Computed values

r2SCAN meta-GGA gives IrAlF6 (iridium aluminum fluoride) in R-3 a frequency of the lowest Γ-point optical mode (negative values denote imaginary frequencies) of 168.8 1/cm.

HSE06 hybrid DFT predicts that C2PSbSc4 in P-6m2 has a computed band-gap energy of 0.00 eV.

PET-OMAD-S (machine-learned potential) gives the Mg-Cu-In compound Mg4Cu3In in P4/mmm (remark: doubtful: it relaxed to a cell whose proportions differ from the given one's by over 8%; without LO-TO splitting) a highest optical phonon frequency at Γ of 293 1/cm.

DFT-LDA predicts that ordered AlP0.4As0.6 in C2 (remark: doubtful) has an electron band mass of 0.31 m₀.

DFT (PBEsol) gives BaZr2As2 (barium zirconium arsenide) in I4/mmm a frequency of the lowest Γ-point optical mode (negative values denote imaginary frequencies) of 73.83 1/cm, a phonon-limited basal-plane resistivity at 300 K of 40.58 μΩ cm, a phonon resistivity ρph parallel to c at T = 300 K of 79.36 μΩ cm, an electron-phonon interaction constant lambda of 0.569 and a mean free path le of conduction electrons at 300 K of 3.442 nm.

r2SCAN meta-GGA gives ordered Sr0.75Ca0.25O in P-43m a volumetric mass density of 3.683 g cm⁻³, a mean nearest-neighbour (NN) spacing of 2.332 Å, a cell parameter a of 5.489 Å, a mean bond length at the Ca site for 4-fold coordination of 2.285 Å and a mean bond length at the Sr site for 4-fold coordination of 2.409 Å.

SG4 gives SrPdP (strontium palladium phosphide) in I4_1md a frequency of the lowest Γ-point optical mode (negative values denote imaginary frequencies) of 104.6 1/cm.

DFT (PBEsol) predicts that ordered Ge0.125Si0.875 in Pmm2 (+3% axial strain in the [001] direction) has a volume of 20.6 A^3/atom.

HSEsol+SOC gives the Pt-In compound Pt3In in R-3m a computed band-gap energy of 0.00 eV. Experimentally, Pt3In (Cu3Au type, Pm-3m) has a band gap of 0 eV (a metal, no gap).

r2SCAN meta-GGA predicts that Sc3S2 (scandium sulfide) in R-3m has a density of states within about 0.2 eV of the Fermi energy of 0.854 states/eV per atom, a polarization-averaged intraband plasma energy of 2.305 eV, a Drude ħω_p (ab-plane component) of 2.151 eV, an unscreened plasma frequency along c of 2.586 eV, a direction-averaged ρλ of 22.96 10⁻¹⁶ Ω m² and a basal-plane resistivity scaling figure of merit (ρ0λ) of 24.41 10⁻¹⁶ Ω m².

HSE06 hybrid DFT predicts that YMn2Ga2C (yttrium manganese gallium carbide) in P4/mmm (-2% axial strain in the [100] direction) has a density of states within about 0.2 eV of the Fermi energy of 0.298 states/eV per atom, a spin polarization near the Fermi level of -1.88 %, a maximum spin magnetic moment on a single atom of 3.266 μ_B, an E_strain of 3.488 meV atom⁻¹ and a uniaxial normal stress (compression negative) of -3.901 GPa.

HSE06 hybrid DFT gives the Ag-Cu compound AgCu in P4/mmm a frequency of the lowest Γ-point optical mode (negative values denote imaginary frequencies) of 131.5 1/cm.

r2SCAN meta-GGA gives Mn2CoGe in F-43m (+1.5% shear strain between [110] and [001]) a computed band-gap energy of 0.00 eV.

HSE06 hybrid DFT predicts that Rb2SrO2 (rubidium strontium oxide) in P-3m1 has a computed direct gap Eg,dir of 0.962 eV.

r2SCAN meta-GGA predicts that PdPt3Ag2Ga2 in I4mm has a volume of 15.3 A^3/atom.

HISS gives HfZrCN in Pmma a density of states within about 0.2 eV of the Fermi energy of 0.284 states/eV per atom.